Calculated properties

Formula  System  Theory  Remark  Mo 3d5/2 binding energy (referenced to the Fermi level, calibrated to one measured line) [eV]  Molybdenum 3d5/2 core-electron binding energy shift (ΔCEBE) from the same level in the substrate [eV]  Initial-state contribution to the substrate-referenced molybdenum 3d5/2 binding-energy shift [eV]  Mo 3d5/2 XPS shift due to final-state effects, measured from the substrate's own peak [eV]
bare (110)-oriented molybdenum surface  surface Mo atom (bonded to 10 Mo, and to B and Cl of the adsorbate; 0.1 Å above the adsorbate-free surface's top heavy atom; one of 2 alike) beside reacted BCl3 (split into BCl (on Mo) and 2 × Cl (on Mo)), adsorbate coverage of 0.89 per nm²  r2SCAN ΔSCF on r2SCAN+rVV10 geometries  its lab check passed, but had no case like this; other products may be lower  227.73  -0.16  -0.09  -0.07